{"compound": "gaseous TiCl3(acac)", "system": "name: (acetylacetonato)trichlorotitanium", "method": "G0W0@ωB97X-D3(BJ)//ωB97X-D3(BJ)", "remark": "not checked against measurements", "negative of the energy of occupied level 1 relative to vacuum, counted from the highest, degenerate levels grouped [eV]": 9.9, "negative of the energy of occupied level 2 relative to vacuum, counted from the highest, degenerate levels grouped [eV]": 10.6, "negative of the energy of occupied level 3 relative to vacuum, counted from the highest, degenerate levels grouped [eV]": 10.8, "negative of the energy of occupied level 4 relative to vacuum, counted from the highest, degenerate levels grouped [eV]": 11.3, "negative of the energy of occupied level 5 relative to vacuum, counted from the highest, degenerate levels grouped [eV]": 11.4, "negative of the energy of occupied level 6 relative to vacuum, counted from the highest, degenerate levels grouped [eV]": 11.9}
{"compound": "TaN", "space_group": "No. 189", "system": "Pd substituting for N, Δμi ≤ 0 and vacancy E_f ≥ 0 as the only bounds on the rich limits, no limits from other compounds", "method": "DFT-r2SCAN", "remark": "not checked against measurements; may not be converged with the cell's size", "Pd impurity formation energy in the Ta-rich limit, referenced to bulk Pd [eV]": 5.53, "Pd impurity formation energy in the N-rich limit, referenced to bulk Pd [eV]": 8.23}
{"compound": "zinc-blende SiGe", "space_group": "F-43m", "system": "interstitial H next to interstitial O, an ordered alloy, net spin 1 μB at charge 0 and 0 μB at charge -1", "method": "DFT-r2SCAN", "remark": "one charge is never the lowest (negative U); such energies were too low in their lab check", "vertical luminescence energy for conduction-band electron capture, initial defect charge 0 [eV]": 0.10, "vertical photoionization energy for hole emission from charge state 0 [eV]": 0.68}
{"compound": "orthorhombic Hf0.5Zr0.5O2(100) on amorphous SiO2", "system": "O atom (bonded to 2 Si at 1.62 Å with an angle of 116°; 3.7 Å from the defect's centre; 1.7 Å into the amorphous SiO2 from the interface) at an O vacancy (charge +2; 0.6 Å into the amorphous SiO2 from the interface) in a stack", "method": "r2SCAN ΔSCF on HSE06 geometries", "remark": "atoms' shifts narrowly missed their lab check; one small model of the interface; the alloy is an ordered stand-in; includes a wider rearrangement of the stack; atoms move off their sites; includes this model's interface dipole", "chemical shift of the O 1s line relative to its mean in defect-free orthorhombic Hf0.5Zr0.5O2 [eV]": 2.11}
{"compound": "clean (0001) surface of cobalt", "system": "recoil ejection of Co from the surface, single trajectory, 8.514 eV given to the Co atom on top of the slab (9 Co-Co bonds to the surface), directed 50° off the outward normal along a random unobstructed azimuth, 0.63 nm² lateral cell, 0 K", "method": "r2SCAN molecular dynamics", "kinetic energy of the cobalt atom's motion normal to the surface at 117.78 fs into the trajectory [eV]": 0.98, "kinetic energy of the cobalt atom's motion normal to the surface at 148.63 fs into the trajectory [eV]": 0.55, "kinetic energy of the cobalt atom's motion normal to the surface at 194.07 fs into the trajectory [eV]": 0.29}
{"compound": "c-In2O3", "system": "Zn substituting for In, C2 In site, neutral charge state, 1 unpaired electron, 1e20 cm⁻³ defects", "method": "PBEsol (partly with r2SCAN force constants) + T-matrix and Boltzmann transport", "remark": "the same calculation in r2SCAN missed its lab check; leaves out scattering by the defect's spin or reorientation; the change in the bonds probably reaches beyond the atoms calculated; sensitive to a small gap between the defect's levels", "drop in κ_lat at room temperature [%]": 7.5, "added lattice thermal resistivity Δ(1/κL) at room temperature [m K/kW]": 6.3}
{"compound": "a-In-Ga-O (cation ratio In:Ga = 1:5)", "system": "14 O atoms (those within 4 Å of the defect) at an O vacancy (charge 0; the missing O was bonded to 2 In and 2 Ga; nearest metals Ga at 1.0 Å, Ga at 2.2 Å, In at 2.2 Å, In at 2.8 Å and Ga at 3.2 Å)", "method": "DFT-r2SCAN", "remark": "not checked against measurements; a learned potential made the glass", "mean O 1s binding energy shift in the initial-state approximation, relative to the same atoms without the defect [eV]": 0.00}
{"compound": "heterostructure of monolayer PtSe2 on polar monolayer CuGaP2Se6", "system": "√3×√3 on 1×1, rotated 30°, polar layer strained to match, dipole switched from pointing away from PtSe2 to pointing toward it", "method": "HSE06-D3(BJ) on r2SCAN+rVV10 geometries", "remark": "not checked against measurements; probably too large, from the D3 term", "ΔE/A [meV/Å²]": -3.80}
{"compound": "reconstructed β-Si3N4(0001) without any termination", "system": "one impact of a neutral 25 eV Br atom, impacting along the normal, in-plane distances 1.78 Å from N (0.8 Å below the top) and 0.46 Å from Si (1.9 Å below the top), at 0 K, when the force on the projectile peaks", "method": "r2SCAN+rVV10 on r2SCAN geometries", "remark": "not checked against measurements; one trajectory, not a mean", "relative potential energy (reference: substrate at rest, projectile far from the surface) [eV]": 10.08}
{"compound": "amorphous 1:2:1 indium-gallium-zinc oxide", "system": "O atom (bonded to 2 In and 2 Zn; 3.32 Å from the defect) at an O vacancy (charge 0; the missing O was bonded to 1 In and 2 Ga; nearest metals Ga at 1.5 Å, Ga at 1.8 Å, In at 2.9 Å, In at 2.9 Å and Zn at 3.2 Å)", "method": "LAK on r2SCAN geometries", "remark": "such values missed their lab check; a learned potential made the glass", "nuclear quadrupole coupling constant C_Q of ¹⁷O [MHz]": -1.88}
{"compound": "a-Ga-Zn-O (cation ratio Ga:Zn = 2:1)", "system": "O atom (bonded to 2 Ga and 1 Zn; 2.78 Å from the defect) at an O vacancy holding two H (charge 0; as two H on metals; the missing O was bonded to 2 Ga and 1 Zn; nearest metals Ga at 2.0 Å, Zn at 2.0 Å, Ga at 2.3 Å, Ga at 3.2 Å and Ga at 3.2 Å)", "method": "DFT-r2SCAN", "remark": "not checked against measurements; a learned potential made the glass; with the core hole its sign may differ", "O 1s binding energy shift in the initial-state approximation, relative to the O mean in the pristine film [eV]": -0.22, "O 1s BE shift (initial state only, same atom, defective minus pristine) [eV]": -0.05}
{"compound": "F-43m AlAs with [S_As] = 1.4×10²¹ cm⁻³ (6.25% of As sites)", "system": "periodically repeated neutral dopants, lattice constants fixed at the undoped r2SCAN values, no SOC", "method": "LAK on r2SCAN geometries", "remark": "the same calculation in HSE06 missed its lab check", "theoretical shift in bandgap energy from the undoped to the doped crystal (host-like band edges) [eV]": 0.046}
{"compound": "reaction Ru(Me-amd)2* → Ru(Me-amd)* + Me-amd* on Al/Ru-terminated RuAl(110)", "system": "Me-amd: N,N'-dimethylacetamidinate", "method": "RPBE//rev-vdW-DF2", "remark": "this method puts whole depositions too far uphill", "ΔEr (each adsorbed species calculated separately) [eV]": -0.47}
{"compound": "thermal ALD of MoSi2 with MoO2Cl2 precursor followed by SiH3N(CH3)2 co-reactant on MoSi2(10-11) (hexagonal phase, Si termination)", "system": "doses: 10 Pa for 2 s then 100 Pa for 10 s, with 5 s purges", "method": "a mean-field microkinetic model on RPBE//rev-vdW-DF2 (worse than guessing on published processes)", "remark": "this model missed its lab check; some by-products' volatility is assumed; saturation is unsure, as dense layers rebuild the surface; no growth of MoSi2, with solid SiO2 favoured; that may be false, as this functional puts deposition too far uphill", "net Mo loading per cycle at T = 400 °C [atoms/nm²]": 0.00, "net Si loading per cycle at T = 400 °C [atoms/nm²]": 0.00}
{"compound": "alpha-Al2O3", "system": "W interstitial, spin-polarized, total moment 1 μB at charge state +5 and 0 μB at charge state +4", "method": "DD-r2SCAN", "remark": "one charge is never the lowest (negative U); the same atoms are lower as another defect; it has rearranged away from the named sites; a lower electronic state was found; an unsure charge correction; such values missed their lab check", "vertical luminescence energy for conduction-band electron capture, initial defect charge +5 [eV]": 4.62, "E_abs for electron photoemission to the conduction band from q = +4 (vertical) [eV]": 8.38, "Eem for hole capture at q = +4 (vertical, if radiative) [eV]": 1.77, "vertical photoionization energy for hole emission from charge state +5 [eV]": 5.53}
{"compound": "tetragonal rutile SnO2", "system": "Cd substituting for Sn, spin-polarized, total moment 1 μB at charge state -1 and 0 μB at charge state -2", "method": "HISS", "remark": "such values missed their lab check", "lattice relaxation energy in charge state -1, starting from the relaxed structure of charge state -2 [eV]": 0.94, "Huang–Rhys factor S for relaxation in charge state -1 from the geometry of charge state -2": 29, "effective phonon frequency ħΩ for charge state -1 in the -1/-2 configuration coordinate diagram [meV]": 27, "lattice relaxation energy in charge state -2, starting from the relaxed structure of charge state -1 [eV]": 1.40, "Huang–Rhys factor S for relaxation in charge state -2 from the geometry of charge state -1": 41, "effective phonon frequency ħΩ for charge state -2 in the -1/-2 configuration coordinate diagram [meV]": 30}
{"compound": "amorphous InGaZnO4 bearing 6.9 OH groups per square nanometer", "system": "N atom (in C8H18N2W; bonded to C and W, and to Ga of the surface) of the adsorbed product of the step O-H* + O-W(NtBu)2(NMe2)* → (O)2W(NtBu)2* + HNMe2 (earlier: W(NtBu)2(NMe2)2 binds at O-H and loses NMe2 as HNMe2), surface concentration Γ = 0.86 nm⁻²", "method": "PBEsol ΔSCF on r2SCAN+rVV10 geometries", "remark": "its lab check passed, but had no case like this; one small patch, and a learned potential made the glass; the surface is metastable, as it has a lower form; the product may have lower forms", "N 1s BE (vs. E_vac of the adsorbate-free surface, one-point calibration to experiment) [eV]": 402.52}
{"compound": "a-Ga-Zn-O (cation ratio Ga:Zn = 1:5)", "system": "O atom (bonded to 1 Ga and 3 Zn; 3.58 Å from the defect) at an O vacancy (charge +2; the missing O was bonded to 1 Ga and 3 Zn; nearest metals Zn at 2.0 Å, Zn at 2.4 Å, Zn at 2.6 Å, Ga at 2.6 Å and Zn at 3.0 Å)", "method": "DFT-r2SCAN", "remark": "such values missed their lab check; a learned potential made the glass", "nuclear quadrupole coupling constant C_Q of ¹⁷O [MHz]": 3.78, "EFG tensor asymmetry": 0.40}
{"compound": "rhombohedral LaAlO3", "space_group": "R-3c", "system": "Si on Al's site next to interstitial H, charge 0", "method": "DFT-r2SCAN", "remark": "such values missed their lab check", "initial-state O 1s core-level binding energy shift relative to the pristine crystal for an atom 1.1 Å from the defect center [eV]": -0.28, "initial-state O 1s core-level binding energy shift relative to the pristine crystal for an atom 1.7 Å from the defect center [eV]": 0.34, "initial-state O 1s core-level binding energy shift relative to the pristine crystal for an atom 2.2 Å from the defect center [eV]": 0.29, "initial-state O 1s core-level binding energy shift relative to the pristine crystal for an atom 2.5 Å from the defect center [eV]": 0.29, "initial-state O 1s core-level binding energy shift relative to the pristine crystal for an atom 2.9 Å from the defect center [eV]": 0.11, "initial-state O 1s core-level binding-energy shift relative to the perfect crystal (single atom 3.1 Å from the defect center, lower value of the 2 inequivalent sites at that distance) [eV]": 0.12}
{"compound": "In2O3 (Ia-3) with F on 1.04% of the O sites (4.8×10²⁰ cm⁻³)", "system": "periodic array of neutral dopants, at the undoped r2SCAN lattice, no spin-orbit coupling", "method": "TASK on r2SCAN geometries", "remark": "the same calculation in HSE06 missed its lab check", "theoretical shift in bandgap energy from the undoped to the doped crystal (host-like band edges) [eV]": -0.042}
{"compound": "Ru(0001) + 1/4 ML O (hcp hollows, 2×2)", "system": "band of the antisymmetric deformation of CH3 bonded to three Ru (the lower in wavenumber of 2 such; one mode per cell) at the reacting site after the step AlMe3 → AlMe2* + Me*, cell area 1.0 nm²", "method": "r2SCAN+rVV10", "remark": "not checked against measurements; the product may have lower forms", "infrared intensity I⊥ (per cell, field perpendicular to the surface plane) [km/mol]": 0.0}
{"compound": "regular silicon–oxygen bond near the interface of SiO2 on Si0.5Ge0.5(001) strained to silicon", "system": "0.6 Å into the Si0.5Ge0.5 from interface 1, total charge 0, reaction: Si-O + H2O → Si-OH + H-O", "method": "HSE06 + transition-state theory with a kT/h prefactor", "remark": "one path at one site in one model; not checked against measurements", "log10 kf (kf in s⁻¹, ZPE-corrected) at 125 °C": -5.3, "log10 kf (kf in s⁻¹, ZPE-corrected) at 400 °C": 2.4, "log10(k_rev/s⁻¹) with zero-point energy correction at 125 °C": 7.3, "log10(k_rev/s⁻¹) with zero-point energy correction at 400 °C": 9.8}
{"compound": "adlayer of iPr-amd on Al-terminated NiAl(100)", "system": "1.49 nm² cell, iPr-amd: N,N'-diisopropylacetamidinate", "method": "rev-vdW-DF2", "remark": "a forced packing, past saturation", "work function at a coverage of 2.7 per nm² [eV]": 1.94, "Bader net charge per adsorbed species (mean) at 2.7/nm² [e]": -1.14}
{"compound": "NbOI2-structured monolayer HfOBr2", "system": "geometry optimization started from a polar phase", "method": "DFT-PBEsol", "remark": "not checked against measurements; it has no polar well", "VBM relative to the vacuum level above [eV]": -6.628, "conduction band edge with respect to the vacuum level above the slab [eV]": -4.499}
{"compound": "Ag", "space_group": "Fm-3m", "system": "Be on Ag's site", "method": "DFT-PBEsol", "remark": "this method missed its lab check", "ΔE^f (hydrostatic, ΔV/V0 = -1.5%) [meV]": -71, "ΔE^f (hydrostatic, ΔV/V0 = +1.5%) [meV]": 66, "change in defect formation energy at -2% biaxial strain in the (111) plane [meV]": -131, "change in defect formation energy at +2% biaxial strain in the (111) plane [meV]": 81, "change in defect formation energy at -1% strain under uniaxial stress along [100] [meV]": -9, "change in defect formation energy at +1% strain under uniaxial stress along [100] [meV]": 4}
{"compound": "SiO2/GaN(1-100) stack", "system": "Ga atom (bonded to 3 N at 1.86 to 1.88 Å; 0.0 Å from the defect's centre; 1.0 Å into the GaN from the interface) at a Ga dangling bond (backed by three N) (charge +1; 1.0 Å into the GaN from the interface) in a stack", "method": "r2SCAN ΔSCF on HSE06 geometries", "remark": "atoms' shifts narrowly missed their lab check; one small model of the interface", "XPS binding-energy shift of Ga 2p from the same atom's defect-free value [eV]": 1.97}
{"compound": "amorphous Al2O3 on (-201) β-Ga2O3", "system": "O atom (bonded to 3 Al at 1.76 to 1.84 Å; 2.4 Å from the defect's centre; 1.0 Å into the amorphous Al2O3 from the interface) at an O vacancy (charge 0; 1.9 Å into the amorphous Al2O3 from the interface) in a stack", "method": "r2SCAN ΔSCF on HSE06 geometries", "remark": "atoms' shifts narrowly missed their lab check; one small model of the interface; the glass has partly ordered", "XPS binding-energy shift of O 1s from the same atom's defect-free value [eV]": -0.08}
{"compound": "gaseous NbF5(NH3)", "system": "name: amminepentafluoroniobium", "method": "CCSD(T)//ωB97X-D3(BJ)", "remark": "not checked against measurements", "IE_v [eV]": 13.50, "adiabatic ionisation potential (AIP) for forming the cation as weakly bound fragments [eV]": 10.61, "electron affinity (vertical) [eV]": 0.53, "adiabatic electron affinity Eea [eV]": 1.34, "vertical electron detachment energy of the anion [eV]": 2.03}
{"compound": "amorphous 2:1:2 indium-gallium-zinc oxide", "system": "Zn atom (bonded to 4 O; 3.63 Å from the defect) at an O vacancy (charge +2; the missing O was bonded to 3 In and 1 Zn; nearest metals Zn at 2.0 Å, In at 2.2 Å, In at 2.6 Å, Zn at 2.8 Å and In at 3.2 Å)", "method": "HSE06 on r2SCAN geometries", "remark": "such values missed their lab check; a learned potential made the glass; the sign means little, as η is near 1", "⁶⁷Zn quadrupole coupling C_Q (eQV_zz/h) [MHz]": -21.3}
{"compound": "monoclinic HfO2", "space_group": "P21/c", "system": "Zr on Hf's site next to a vacancy of O, charge -1, spin 1/2, on the O site with 4 Hf at a mean 2.20 Å, about C1 symmetry, nucleus: Zr with 6 O at 2.12 to 2.28 Å, part of the defect and with the most spin", "method": "PBEsol on HSE06 geometries", "net spin within the atom's Voronoi cell [electrons]": 0.337}
{"compound": "TiSi2", "space_group": "No. 70", "system": "F randomly substituted for Si, c = 2.9/100 per lattice site, or 4% relative to Si sites only", "method": "DFT-PBEsol", "typical spacing from one fluorine atom to the closest other fluorine atom [Å]": 4.77, "typical nearest-neighbor distance from F to Ti [Å]": 2.15, "typical nearest-neighbor distance from F to Si [Å]": 2.65, "typical spacing from one titanium atom to the closest other titanium atom [Å]": 3.14, "typical nearest-neighbor distance from Ti to Si [Å]": 2.53, "typical spacing from one silicon atom to the closest other silicon atom [Å]": 2.50}
{"compound": "the reaction HF* → F* + H* on Si-terminated ZrSi2(021) (axes c < a < b)", "method": "harmonic transition-state theory on optB88-vdW//rev-vdW-DF2", "remark": "the same calculation in rev-vdW-DF2 missed its lab check on barriers", "log₁₀ of the forward rate constant kf (s⁻¹) at 200 °C": 13.0, "log₁₀ of the forward rate constant kf (s⁻¹) at 300 °C": 13.1, "log₁₀ of the forward rate constant kf (s⁻¹) at 400 °C": 13.1, "log10 of the backward rate constant in site⁻¹ s⁻¹ at 300 °C and unit coverages": -0.9, "common logarithm of the reaction probability per molecule striking the surface from the gas at 300 °C": 0.0}